Computed values

## C_O with added H near the a-Al2O3/a-InGaZn4O7 interface, in the amorphous InGaZn4O7, 1.9 Å away from interface 1
hybrid DFT (HSE06) results
remark: one site in one model; shallow levels aren't counted; the passivant doesn't stay bonded at the defect; includes a wider rearrangement of the stack
equilibrium trap charge state with EF at Ev of a-InGaZn4O7: 7 e
most stable charge state when EF lies at the CBM of a-InGaZn4O7: -1 e